crystal	space group	case	theory	remark	result
antipolar orthorhombic (Pbca) Hf0.5Zr0.5O2 co-doped with 12.5 cat.% La and 12.5 cat.% Ta	-	cell and ions relaxed to zero stress, single Hf12Zr12La4Ta4O64 SQS cell	r²SCAN+rVV10	-	average effective coordination number of Ta 6.5; d_mean(Ta), bond length 2.045 Å; average effective coordination number of O 3.2; d_mean(O), bond length 2.140 Å
amorphous indium zinc oxide with an atomic In:Zn ratio of 1:2	-	In atom (bonded to 6 O at 2.09 to 2.36 Å), no defects, quench #1	LAK on r²SCAN geometries	such values missed their lab check, which had only other elements; a learned potential made the glass	C_Q (e²qQ/h) of ¹¹⁵In 265 MHz
clean copper (111) surface	-	ordered monolayer of the thiol C7H8S (R-SH → RS* + ½ H2, R = benzyl), molecular coverage 3.64 nm⁻², 1 per periodic cell	rev-vdW-DF2	not checked against measurements	work function of the bare surface 5.07 eV
bare Ru(0001) surface	-	C atom (bonded to H, 2 C and Hf; one of 5 alike) of intact adsorbed HfCp2Me2, adsorption density 0.99 nm⁻²	r²SCAN on r²SCAN+rVV10 geometries	at best metastable, as a reacted form is lower	Bader effective charge of carbon in the ground state -0.12 e; range of initial-state C 1s core-level shifts among like atoms (max − min) 0.06 eV
L12 Ni3Ge	Pm-3m	-	r²SCAN + Boltzmann transport with electron-phonon scattering	this method missed its lab check	phonon-limited electrical resistivity at 295 K 36.3 μΩ cm; electron mean free path λ at 295 K, from the ρλ product and the phonon-limited resistivity 6.98 nm
O vacancy filled by one H in amorphous In-Sn-Zn oxide, In:Sn:Zn atomic ratio 3:1:2	-	averaged across sites	DFT (r2SCAN)	a learned potential made the glass; not checked against measurements; the RPA puts such levels lower in energy; some of its traps are shallow in r2SCAN, and may ionise in a larger cell	(1+/1-) charge transition level below the CBM -1.21 eV; depth of the ε(+1/-1) transition level below the CBM, after any downhill hop at each charge -1.28 eV
α-titanium	#194	substitutional germanium impurity	DFT (r2SCAN)	the same calculation in PBEsol missed its lab check	lowest eigenvalue of the elastic dipole tensor (positive for lattice expansion) -3.9 eV; intermediate principal elastic dipole component (sign convention: positive = expansive) -3.9 eV; largest principal value of the elastic dipole tensor (positive for lattice expansion) -3.2 eV
sapphire (aluminium oxide)	-	interstitial tungsten atom, global-minimum configuration found for each charge state	DFT (r2SCAN)	not checked against measurements	charge-state +2 relaxation volume, Fermi level pinned to the valence band edge 21.8 Å3; relaxation volume for q = +2, EF at the CBM 37.7 Å3
amorphous In-Ga-Zn oxide (In:Ga:Zn = 1:1:2)	-	O atom (bonded to 2 In and 1 Zn at 1.92 to 2.08 Å), defect-free, quenched sample 3	HSE06 on r²SCAN geometries	such values missed their lab check; a learned potential made the glass	¹⁷O C_Q 4.90 MHz
Sc substituting for Al paired with an N vacancy at the 180° domain wall on (10-10) in wurtzite AlN	-	IDB* inversion domain boundary, zigzag, net defect charge +1e, x, y, z = (0.333, 0.667, 0) and (-0.333, 0.333, 0) in the nonpolar parent phase, one defect in every 93 Å² of boundary	r²SCAN+rVV10	-	shortest Sc bond length at the most stable site at the domain wall 2.00 Å; Bader atomic charge of Sc in the minimum-energy configuration at the domain wall 1.80 e; shortest bond length of Sc in the energetically favored domain 2.01 Å; Bader charge on Sc in the energetically favoured domain 1.79 e
methylated amorphous SiO2 with 2.8 Si-CH3/nm² and 1.4 OH/nm² (model of SiOCH)	-	reaction O-H* + SiPh(OMe)3 → O-SiPh(OMe)2* + MeOH (SiPh(OMe)3 = trimethoxy(phenyl)silane), 1.45 nm² supercell	r²SCAN+rVV10	one patch of a glass that a learned potential made; the slab may have a lower form	q_Bader of the reacting H atom at the transition state 0.65 e; q_Bader of the reacting Si atom at the transition state 3.21 e
amorphous HfO2 with 6.7 OH/nm²	-	reaction O-[C5H13O2Si]* + Hf(OtBu)4 → O-Hf(OtBu)3* + [C5H13O2Si]OtBu* (Hf(OtBu)4 = tetrakis(tert-butoxo)hafnium) at a full inhibitor layer of trimethoxy(propyl)silane (bound by Si(nPr)(OMe)3 + H* → SiC5H13O2* + CH4O; 2.5 per nm²), less one molecule per cell,, 1.19 nm² supercell	optB88-vdW//r²SCAN+rVV10	not checked against measurements; an unconfirmed saddle; one patch of a glass that a learned potential made	transition-state level, with the zero of energy at the separated reactants 0.46 eV
[1-10]-axis Σ11 (332) symmetric tilt CSL boundary with tantalum solute atoms in body-centred cubic molybdenum	-	taking the place of molybdenum atoms, 4.3 solute atoms per square nanometre	LAK + Landauer transport	the same calculation in r2SCAN missed its lab check on pure metals' clean boundaries; may not be converged	change in specific resistance relative to the clean grain boundary -0.022 fΩ m²; RA product 0.935 fΩ m²; mean reflection coefficient for electrons 52.0 %; Landauer conductance per unit area 0.5556 ×10¹⁵ S/m²
the gas-phase ion-pair formation e⁻ + AuCl(N2) → AuCl⁻ + N2⁺ + e⁻	-	-	CCSD(T)//ωB97X-D3(BJ)	not checked against measurements	0 K thermochemical threshold energy 14.58 eV
a-Si:H with 10 at.% H (H12Si108 model)	-	reaction Si-Si + H2O → Si-OH + H-Si of one molecule with one Si-Si bond, at one 2.34 Å bond picked as typical, with the attacked Si bonded to 4 Si, and the leaving Si to 4 Si at angles of 106°, 106° and 109° to the bond, before the molecule comes	r²SCAN+rVV10	a learned potential made the glass	net Bader charge of the silicon atom under attack 0.03 e; Bader charge on the leaving Si atom 0.00 e
gas-phase reaction ReCp(CO)2(SMe2) → ReCp(CO)2 + Me2S	-	-	CCSD(T)//PBE0-D3(BJ)	not checked against measurements	bond dissociation enthalpy, ΔH_298 207.2 kJ/mol
Si(111)-H surface	-	reaction SiCl2(g) + H* → SiHCl2* (insertion in a surface bond) at a surface Si atom, 1.15 nm² surface cell	transition-state theory on ωB97M-V//r²SCAN+rVV10 with a CCSD(T) cluster correction	not checked against measurements	log10 r (r in s⁻¹ per free site), from the gas phase at 1 Torr and 400 °C -1.0; log10 r (r in s⁻¹ per free site), from the gas phase at 1 Torr and 600 °C -0.3; log10 r (r in s⁻¹ per free site), from the gas phase at 1 Torr and 800 °C 0.1; log10 r (r in s⁻¹ per free site), from the gas phase at 1 Torr and 1000 °C 0.4; log₁₀ of the first-order rate constant for reaction from the adsorbed state, in s⁻¹, at 400 °C 8.2; log₁₀ of the first-order rate constant for reaction from the adsorbed state, in s⁻¹, at 600 °C 9.0
ruthenium in place of an titanium atom in amorphous TiSi	-	arithmetic mean over sites	RPBE on r²SCAN geometries	not checked against measurements; a learned potential made the glass; some hops differ from the host atom's; sites were chosen for an easy hop of the host's atom	dopant–vacancy pair binding energy, adjacent Ti vacancy, positive if attractive -0.15 eV; relative activation energy for vacancy hopping vs Ti (barrier difference less binding) 0.13 eV
gaseous CH2=NH	-	name: methanimine	ωB97M-V//ωB97X-D3(BJ)	-	N 2p weight in the hole orbital created by vertical ionization 67 %; H 1s weight in the hole orbital created by vertical ionization 17 %; N 2s weight in the hole orbital created by vertical ionization 11 %; √⟨r²⟩ of the orbital emptied upon vertical ionization 1.3 Å
the gas-phase ion-pair formation e⁻ + SiMe3(vinyl) → SiMe2(vinyl)⁺ + CH3⁻ + e⁻	-	-	PBE0-D3(BJ)//ωB97X-D3(BJ)	not checked against measurements	0 K thermochemical threshold energy 9.95 eV
N2H4/NiSi(010) adsorption system, bare substrate, Pnma axes with b < a and b < c	-	molecularly adsorbed at 0.89 per nm²	vdW-DF2	the thin slab distorts; the surface is metastable, as it has a lower form; at best metastable, as a reacted form is lower in r2SCAN+rVV10	shortest bond length between an N atom of the adsorbate and an Si atom of the surface 2.04 Å
Zr5Sn3Si	#193	r2SCAN-relaxed structure	LAK + Boltzmann transport with a constant mean free path	the same calculation in r2SCAN missed its lab check; so anisotropic that a polycrystal's value can lie far from the mean	weak-field ordinary Hall coefficient at 295 K with the magnetic field along the a axis -1.17 ×10⁻¹⁰ m³/C; ordinary weak-field Hall coefficient at 295 K with the field along the c axis (negative for electron-like carriers) -2.11 ×10⁻¹⁰ m³/C; orientationally averaged weak-field ordinary Hall coefficient at 295 K -1.48 ×10⁻¹⁰ m³/C
GaEt3 adsorbed on bare cubic TaN(100), distorted	-	molecularly adsorbed at 0.65 per nm²	r²SCAN+rVV10	the thin slab distorts; the surface is metastable, as it has a lower form	shortest bond length between an C atom of the adsorbate and an Ta atom of the surface 2.70 Å; shortest bond length between an H atom of the adsorbate and an Ta atom of the surface 2.26 Å; shortest bond length between an Ga atom of the adsorbate and an N atom of the surface 2.01 Å; largest-magnitude change in Ga-C bond length on adsorption (signed) 0.108 Å; largest-magnitude change in C-H bond length on adsorption (signed) 0.014 Å
WO2F on W(110)	-	-	detailed balance with unit sticking on RPBE//rev-vdW-DF2	the same calculation in rev-vdW-DF2 missed its lab check on binding energies	log₁₀ of the desorption rate coefficient in s⁻¹ at 200 °C -22.2; log₁₀ of the desorption rate coefficient in s⁻¹ at 300 °C -15.1; log₁₀ of the desorption rate coefficient in s⁻¹ at 400 °C -10.2